First-principles data

crystal, system, functional, remark, result
a-Al2O3 with 7.2 F/nm², "bis(ethylbenzene)molybdenum adsorbed, in-plane cell area 2.22 nm², pressure of the gas 10 Pa", transition-state theory on r²SCAN+rVV10, not checked against measurements; a structure isn't fully relaxed; one patch of a glass that a learned potential made; the slab has a lower form, "common logarithm of the fraction of sites occupied by the intact molecule at equilibrium at 250 °C, disregarding reactions -2.9"
"disordered RuO2 layer on Ru(0001), with 3.8 OH per nm² (a model of ruthenium's native oxide)", "reaction O-H* + Hf(NMe2)4 → O-Hf(NMe2)3* + HNMe2 (Hf(NMe2)4 = tetrakis(dimethylamido)hafnium) at a full inhibitor layer of pyridine (bound by pyridine → pyridine*; 1.9 per nm²), less one molecule per cell,, 1.57 nm² cell", r²SCAN+rVV10, "not checked against measurements; from a constrained structure, not a true saddle; one patch of a glass that a learned potential made", "ETS − E(separated reactants) -2.92 eV; shift of the transition-state energy by the inhibitor, inhibited less uninhibited surface, each at its best site 0.41 eV"
bare W(110), "reaction C9H13O3Si* + H2 → SiPh(OMe)3 + H* at a full inhibitor layer of trimethoxy(phenyl)silane (bound by SiPh(OMe)3 → SiC9H13O3* + ½ H2; 1.3 per nm²), 1.48 nm² cell, gas at 10 Pa", transition-state theory on r²SCAN+rVV10, this method missed its lab check on layers' densities and losses; some of the layer's molecules broke further as it was packed, Arrhenius activation energy referenced to the adsorbed state at 250 °C 0.46 eV; log10 of the frequency factor for reaction of the adsorbed molecule in s⁻¹ at 250 °C 11.6; log10 of the forward rate constant from the adsorbed state (s⁻¹) at 250 °C 7.2; log10 of the reverse rate constant in s⁻¹ at 250 °C -2.7; Arrhenius activation energy for desorption of the gaseous product at 250 °C 4.11 eV; log10 of the frequency factor for desorption of the gaseous product in s⁻¹ at 250 °C 22.6
amorphous SiO2 film surface with an areal OH density of 4.1/nm², "reaction O-H* + Mn(iPr-amd)2 → O-Mn(iPr-amd)* + HiPr-amd (Mn(iPr-amd)2 = bis(N,N'-diisopropylacetamidinato)manganese), in-plane cell area 1.45 nm², pressure of the gas 10 Pa", transition-state theory on rev-vdW-DF2//r²SCAN+rVV10, this method missed its lab check on sticking probabilities; an upper limit; no saddle was found; one patch of a glass that a learned potential made; the slab has a lower form, log10 of the fraction of impinging molecules that react at 250 °C 0.0
bare Cu(100), "HfCl4 adsorbed on a full inhibitor layer of butanethiol (bound by BuSH → C4H9S* + ½ H2; 5.9 per nm²), less one molecule per cell,, 1.01 nm² cell", transition-state theory on optB88-vdW//r²SCAN+rVV10, "not checked against measurements; the adsorbed precursor has a lower state, perhaps behind a barrier; the reference layer relaxed to a lower form; with estimated vibrations", "150 °C rate constant for desorption as the intact molecule, as log10(k/s⁻¹) 10.8; 250 °C rate constant for desorption as the intact molecule, as log10(k/s⁻¹) 11.9; 350 °C rate constant for desorption as the intact molecule, as log10(k/s⁻¹) 12.6"
bare TiN(100), "reaction Co(CO)3(NO) → Co(CO)3* + NO*, 1.16 nm² cell", RPBE//r²SCAN+rVV10, not checked against measurements, "reaction energy from the separated reactants to the adsorbed products, with the surface annealed -0.75 eV"
clean ruthenium (0001) surface, "reaction HfCpCl3 → Hf(C5H5)Cl2* + Cl* (HfCpCl3 = trichloro(cyclopentadienyl)hafnium) at a full inhibitor layer of acetylacetone (enol) (bound by Hacac → C5H7O2* + ½ H2; 2.5 per nm²), in-plane cell area 1.57 nm², pressure of the gas 10 Pa", transition-state theory on r²SCAN+rVV10, "not checked against measurements; from a constrained structure, not a true saddle; the inhibitors move aside, over an unknown barrier; the top may be a constrained point on the way into the layer; with estimated vibrations", log10 of the forward rate constant from the adsorbed state (s⁻¹) at 250 °C 1.1
"Si0.5Ge0.5(100), with OH on each dimer's Si and H on its Ge, on alternate sides of the row", "reaction Ge-H* + MoOCl4 → Ge-MoOCl3* + HCl, 1.22 nm² cell, gas at 10 Pa", transition-state theory on r²SCAN+rVV10, this method missed its lab check on sticking probabilities; an electron probably moves on adsorption; one random arrangement of the alloy; with estimated vibrations, "log10 of the net turnover frequency in s⁻¹ at 150 °C, neglecting competing reactions 1.1; log10 of the net turnover frequency in s⁻¹ at 250 °C, neglecting competing reactions 3.3; log10 of the net turnover frequency in s⁻¹ at 350 °C, neglecting competing reactions 4.0; log10 of the net turnover frequency in s⁻¹ at 450 °C, neglecting competing reactions 4.0"
wurtzite CoO(0001) with 5.7 bridging OH per nm² (a model of cobalt's native oxide), "reaction C4H9S* → C4H8 + SH* at a full inhibitor layer of butanethiol (bound by BuSH + OH* → C4H9S* + H2O; 5.7 per nm²), 1.40 nm² cell", r²SCAN+rVV10, a structure isn't fully relaxed, d(H–S) of the new bond in the product 1.35 Å
amorphous HfO2 with 6.7 OH per nm², "reaction [C6H6N]* + GaMe3 → Me* + [C6H6N]GaMe2 (GaMe3 = trimethylgallium) at a full inhibitor layer of aniline (bound by aniline + OH* → C6H6N* + H2O; 4.2 per nm²), 1.19 nm² cell, gas at 10 Pa", transition-state theory on HSE06-D3(BJ)//r²SCAN+rVV10, "not checked against measurements; from a constrained structure, not a true saddle; one patch of a glass that a learned potential made; with estimated vibrations", "log10 of the net turnover frequency in s⁻¹ at 150 °C, neglecting competing reactions -18.8; log10 of the net turnover frequency in s⁻¹ at 250 °C, neglecting competing reactions -16.0; log10 of the net turnover frequency in s⁻¹ at 350 °C, neglecting competing reactions -14.1"
amorphous MoO3 with 4.1 × 10¹⁴ OH/cm² (model of Mo native oxide), "reaction [C5H4N]H* + MoO2Cl2 → [C5H4N]MoO2Cl* + HCl at a full inhibitor layer of pyridine (bound by pyridine → C5H4N* + H*; 2.0 per nm²), lateral cell area: 1.46 nm²", HSE06-D3(BJ)//r²SCAN+rVV10, "not checked against measurements; a structure isn't fully relaxed; from a constrained structure, not a true saddle; its electronic state is in doubt; one patch of a glass that a learned potential made", "ETS − EIS, with the adsorbed state as initial state (IS) 1.28 eV"
"AlN(0001), with NH2 on three in four of the top Al atoms and NH3 on the rest", "reaction N-H* + MoO2Br2 → N-MoO2Br* + HBr, 1.00 nm² cell", r²SCAN+rVV10, not checked against measurements; the polar slab has an unscreened field, "ΔE, separated reactants → separated products, annealed surface -0.23 eV"
amorphous Ta2O5 with adsorbed O-Mo(PhEt)(PhEt·H)* (OH density 4.7 per nm²) from the addition of bis(ethylbenzene)molybdenum to O-H* with no gas-phase byproduct, "H2 adsorbed, lateral cell area: 1.27 nm²", rev-vdW-DF2//r²SCAN+rVV10, not checked against measurements; includes a rearrangement of the surface; one patch of a glass that a learned potential made; the precursor's own reaction is doubtful; the slab has a lower form, E_ads of the molecule (negative = bound) -0.31 eV
(0001) face of beta-Si3N4 carrying 6.0 silicon-hydrogen bonds and 6.0 NH groups per square nanometre, "reaction Si-H* + Ru(dmbd)(CO)3 → Si-Ru(CO)3(dmbd·H)* (Ru(dmbd)(CO)3 = tricarbonyl(2,3-dimethylbutadiene)ruthenium), lateral cell area: 1.50 nm²", HSE06-D3(BJ)//r²SCAN+rVV10, not checked against measurements, "ΔE, separated reactants → adsorbed products 0.38 eV"
clean iridium (111) surface, "reaction MoO2Cl2 → MoO2Cl* + Cl* at a full inhibitor layer of (dimethylamino)trimethylsilane (bound by SiMe3(NMe2) → SiC5H14N* + ½ H2; 1.9 per nm²), less one molecule per cell,, lateral cell area: 1.59 nm²", r²SCAN+rVV10, not checked against measurements, "ETS − E(separated reactants) -2.62 eV; shift of the transition-state energy by the inhibitor, inhibited less uninhibited surface, each at its best site -0.21 eV; ΔE, separated reactants → adsorbed products -2.79 eV"
bare Mo(110), "reaction [C6H13S]* + MoO2Cl2 → Cl* + [C6H13S]MoO2Cl* at a full inhibitor layer of hexanethiol (bound by HexSH → C6H13S* + ½ H2; 5.9 per nm²), 1.54 nm² cell", optB88-vdW//r²SCAN+rVV10, not checked against measurements; other bonds change too; the top may be a constrained point on the way into the layer, ETS − E(separated reactants) 1.90 eV
"Cu2O(100) with a bridging-OH density of 5.6 nm⁻² (copper native-oxide model), holding the O-MoOF3* left when MoOF4 reacts with O-H* and releases HF", "H2 adsorbed, in-plane cell area 1.43 nm², pressure of the gas 10 Pa", transition-state theory on optB88-vdW//r²SCAN+rVV10, not checked against measurements; the precursor's own reaction is doubtful, "common logarithm of the fraction of sites occupied by the intact molecule at equilibrium at 250 °C, disregarding reactions -7.4"
"hydroxylated ZrO2(-111) in the monoclinic phase, with 4.5 bridging OH/nm²", "MoCl5 adsorbed on a full inhibitor layer of ethanol (bound by EtOH + OH* → C2H5O* + H2O; 4.5 per nm²), less one molecule per cell,, in-plane cell area 1.33 nm², pressure of the gas 10 Pa", transition-state theory on r²SCAN+rVV10, not checked against measurements; with estimated vibrations, "common logarithm of the fraction of sites occupied by the intact molecule at equilibrium at 400 °C, disregarding reactions -0.7"
"(NH2 + H)/Si(100)-(2×1) (1 NH2 and 1 H per dimer, all NH2 on the same side of the row)", "reaction [C4H9S]* + Hf(NMe2)4 → NMe2* + [C4H9S]Hf(NMe2)3 (Hf(NMe2)4 = tetrakis(dimethylamido)hafnium) at a full inhibitor layer of butanethiol (bound by BuSH + NH2* → C4H9S* + NH3; 3.4 per nm²), less one molecule per cell,, lateral cell area: 1.18 nm²", optB88-vdW//r²SCAN+rVV10, "not checked against measurements; from a constrained structure, not a true saddle", "ETS − E(separated reactants) -0.10 eV; ETS − EIS, with the adsorbed state as initial state (IS) 1.06 eV"
clean platinum (111) surface, "MoCl5 adsorbed on a full inhibitor layer of butanal (bound by butanal → C4H7O* + ½ H2; 5.4 per nm²), lateral cell area: 1.67 nm²", transition-state theory on optB88-vdW//r²SCAN+rVV10, "not checked against measurements; the adsorbed precursor is ionized, so this holds only at about one per cell; the reference layer relaxed to a lower form; with estimated vibrations", "kB T² d ln k_des/dT for molecular desorption at 400 °C 0.87 eV; 250 °C rate constant for desorption as the intact molecule, as log10(k/s⁻¹) 8.4; 400 °C rate constant for desorption as the intact molecule, as log10(k/s⁻¹) 10.3; 550 °C rate constant for desorption as the intact molecule, as log10(k/s⁻¹) 11.5"
bare TiSi2 (C54) (001), "reaction Ru(PhEt)(Et-chd) → C16H21Ru* + H* (by C-H scission, with further changes of bonds; Ru(PhEt)(Et-chd) = (1-ethyl-1,4-cyclohexadiene)(ethylbenzene)ruthenium), lateral cell area: 1.57 nm²", RPBE//r²SCAN+rVV10, r2SCAN+rVV10 missed its lab check on barriers; a lower path may exist; crowded by its periodic images; other bonds change too; the adsorbed molecule has a nearly broken bond; the slab has a lower form, "ETS − EIS, with the adsorbed state as initial state (IS) 1.37 eV"
bare Ru(0001) as against amorphous SiO2 with 4.1 × 10¹⁴ OH/cm², "initial uptake of bis(hexafluoroacetylacetonato)copper with no inhibitor, at 10 Pa precursor", transition-state theory on r²SCAN+rVV10 (no better than guessing on published processes), "this method missed its lab check on sticking probabilities; first steps on ideal surfaces, not a film's selectivity; one patch of a glass that a learned potential made; the slab has a lower form; this approach missed its lab check on selectivity; uptake on Ru(0001) may be too high", decadic logarithm of the uptake rate ratio r(Ru(0001))/r(SiO2) at 250 °C 2.9; decadic logarithm of the uptake rate ratio r(Ru(0001))/r(SiO2) at 350 °C 3.1